intermetallic Nb₂Pd₉Bi (space group P4/mmm, no. 123) by DFT-r2SCAN → ⟨q_Bader⟩(Nb) 1.51 e, ⟨q_Bader⟩(Pd) -0.38 e, ⟨q_Bader⟩(Bi) 0.39 e
yttrium platinum sulfide Y₆PtS₅ (space group C2/m, no. 12) by DFT-r2SCAN → 4d orbital population per Y atom (occupied states) 2.1, 5d orbital population per Pt atom (occupied states) 8.9, EF-referenced center of mass of the occupied Pt 5d partial DOS -3.70 eV, 3p orbital population per S atom (occupied states) 4.7, EF-referenced center of mass of the occupied S 3p partial DOS -5.19 eV
Ti2VSe4 (space group C2/m) by DFT-r2SCAN → E_hull 0.0 meV per atom, E_coh per atom 4.74 eV per atom, mass density 5.49 g/cm3
Zn₂SnSiN₄ (space group Pmn2₁, no. 31) by r2SCAN + spin-orbit coupling → valence-band spin-splitting energy 0.00 meV, conduction-band spin splitting 0.00 meV